crystal; space group; theory; result
orthorhombic PtCu2Au intermetallic; Cmmm; DFT (r2SCAN); "ε″ (interband, 3 eV) 9.7; ε″ (interband, 5 eV) 5.8"
tetragonal BaMgIrGa2 intermetallic; P4/mmm; DFT (r2SCAN); "ε″ (interband, 0.5 eV) 5.1; ε″ (interband, 0.75 eV) 6.3; ε″ (interband, 1 eV) 6.0; ε″ (interband, 1.25 eV) 7.7; ε″ (interband, 1.5 eV) 11; ε″ (interband, 2 eV) 13"
rhombohedral Au2SnBi intermetallic; R3m; r2SCAN+rVV10; "ε″ (interband, 0.5 eV) 44; ε″ (interband, 0.75 eV) 66; ε″ (interband, 1 eV) 66; ε″ (interband, 1.25 eV) 46; ε″ (interband, 1.5 eV) 38; ε″ (interband, 2 eV) 25"
orthorhombic HfZr3Bi2 intermetallic; Cmmm; DFT (r2SCAN); "ε″ (interband, 0.5 eV) 62; ε″ (interband, 0.75 eV) 44; ε″ (interband, 1 eV) 39; ε″ (interband, 1.25 eV) 30; ε″ (interband, 1.5 eV) 29; ε″ (interband, 2 eV) 20"
PdGa2Al; Cmcm; DFT (r2SCAN); "ε″ (interband, 3 eV) 17; ε″ (interband, 5 eV) 6.7"
SrLa3Ru; Pm-3m; DFT (r2SCAN); "ε″ (interband, 0.5 eV) 77; ε″ (interband, 0.75 eV) 41; ε″ (interband, 1 eV) 31; ε″ (interband, 1.25 eV) 27; ε″ (interband, 1.5 eV) 18; ε″ (interband, 2 eV) 15"
LaMn3Ge2; P63/mmc; DFT (r2SCAN); "ε″ (interband, 0.5 eV) 38; ε″ (interband, 0.75 eV) 25; ε″ (interband, 1 eV) 22; ε″ (interband, 1.25 eV) 18; ε″ (interband, 1.5 eV) 17; ε″ (interband, 2 eV) 13"
tetragonal strontium platinum indium antimonide Sr2Pt4InSb3; P-4m2; DFT (r2SCAN); "ε″ (interband, 0.5 eV) 53; ε″ (interband, 0.75 eV) 34; ε″ (interband, 1 eV) 21; ε″ (interband, 1.25 eV) 15; ε″ (interband, 1.5 eV) 15; ε″ (interband, 2 eV) 14"